- Hf2MnB2 in #127, (101) face, d_slab = 7.3 Å: PBEsol surface energy 3.44 J/m2
- Co3Ni in #194, (10-10) face, d_slab = 8.5 Å: LDA (remark: doubtful: it includes the strain energy of another functional's geometry) surface energy 3.16 J/m2
- Pb4SnSTe4 in #8, (010) face, d_slab = 9.1 Å: HSE03 (remark: doubtful: it includes the strain energy of another functional's geometry) surface energy 0.20 J/m2
- Ag2SnTe3 in #36, (110) face, d_slab = 13.5 Å: LDA (remark: doubtful: it includes the strain energy of another functional's geometry) surface energy 0.35 J/m2